Computed values

Heusler Co2HfAl
functional: r²SCAN
density of states at the Fermi energy including spin-orbit interaction: 0.23 per eV per atom
cohesive energy per atom with spin-orbit coupling (SOC): 5.28 eV/atom

Zr11Os4 (space group Fm-3m)
functional: r²SCAN
density of states at the Fermi energy including spin-orbit interaction: 0.83 per eV per atom
cohesive energy per atom with spin-orbit coupling (SOC): 6.50 eV/atom

NiIr5S8 (space group F-43m)
functional: r²SCAN
density of states at the Fermi energy including spin-orbit interaction: 0.51 per eV per atom
cohesive energy per atom with spin-orbit coupling (SOC): 4.69 eV/atom

Sc2PtAu (space group Fm-3m)
functional: r²SCAN
density of states at the Fermi energy including spin-orbit interaction: 0.54 per eV per atom

La4PtZn3 (space group P4/mmm)
functional: r²SCAN
density of states at the Fermi energy including spin-orbit interaction: 0.85 per eV per atom
cohesive energy per atom with spin-orbit coupling (SOC): 3.65 eV/atom

CaHfTiIr2 (space group I-4m2)
functional: r²SCAN
density of states at the Fermi energy including spin-orbit interaction: 0.64 per eV per atom
cohesive energy per atom with spin-orbit coupling (SOC): 5.90 eV/atom

Sm2YIn3Te6 (space group C2/m)
functional: r²SCAN+rVV10
density of states at the Fermi energy including spin-orbit interaction: 0.02 per eV per atom

Fe6CoPt12 (space group R-3)
functional: r²SCAN
density of states at the Fermi energy including spin-orbit interaction: 0.69 per eV per atom
cohesive energy per atom with spin-orbit coupling (SOC): 5.19 eV/atom

Y2AuAs (space group Cmcm)
functional: r²SCAN
density of states at the Fermi energy including spin-orbit interaction: 0.39 per eV per atom

La4Ge2Bi (space group I-42d)
functional: r²SCAN
density of states at the Fermi energy including spin-orbit interaction: 0.65 per eV per atom

Mn3NiPt4 (space group I4/mmm)
functional: r²SCAN
density of states at the Fermi energy including spin-orbit interaction: 0.44 per eV per atom
cohesive energy per atom with spin-orbit coupling (SOC): 4.95 eV/atom

Ca2Ni4ZnSn3 (space group P-4m2)
functional: r²SCAN
density of states at the Fermi energy including spin-orbit interaction: 0.59 per eV per atom